Computed values

At the MGGAC level, Be2SnZn2S5 (Imm2) shows a hole effective mass (harmonic mean over directions) of 0.634 mₑ.